According to r²SCAN+D3(BJ), ordered Mg0.5Cd0.5BeTe2 in P3m1 has a V/N of 28 Å³/atom.